SnGeMnTe4 [Cm, No. 8] was studied in rev-vdW-DF2+SOC (remark: doubtful: it includes the strain energy of another functional's geometry), where its energy of mixing from Sn2MnTe4 and Ge2MnTe4 in the C2/m structure equals 4.941 meV/atom.